Computed values

When an O atom (bonded to 1 In, 1 Ga and 1 Zn; to 2 In, 1 Ga and 1 Zn without the defect; 2.66 Å from the defect) at an O vacancy (charge 0; the missing O was bonded to 1 In, 1 Ga and 2 Zn; nearest metals Zn at 1.4 Å, Zn at 1.7 Å, In at 2.3 Å, Ga at 2.7 Å and Ga at 3.1 Å) in amorphous InGaZnO4 cooled from the melt at 3 K/ps is calculated with LAK on r2SCAN geometries (remark: such values missed their lab check; a learned potential made the glass; includes a lasting rearrangement of the glass; the sign means little, as η is near 1), the ¹⁷O NMR quadrupolar coupling parameter C_Q is -4.41 MHz.